DFT results

When gallium at the aluminum position (GaAl) (site 6 of 6) in Al6N2P3As (Cm) (1 in 18) is calculated with hybrid DFT (HSE06), the theoretical widest gap near the Fermi level is 1.319 eV and the theoretical gap between filled and empty levels is 1.319 eV.